Simulation summary

* thermal atomic layer deposition of iridium on Ir(111) from Ir(hfac)(CO)2 followed by O3 and then H2, doses: 10 Pa for 2 s then 100 Pa for 10 s then 100 Pa for 10 s, with 5 s purges, hfac: hexafluoroacetylacetonate: a mean-field microkinetic model on r²SCAN+rVV10//rev-vdW-DF2 (worse than guessing on published processes) (remark: this model missed its lab check; the model has no sink for the precursor's carbon, so any that stays limits growth; self-limited growth) net Ir growth per cycle (200 °C) 0.53 atoms/nm², net Ir growth per cycle (300 °C) 3.0 atoms/nm², net Ir growth per cycle (400 °C) 2.7 atoms/nm²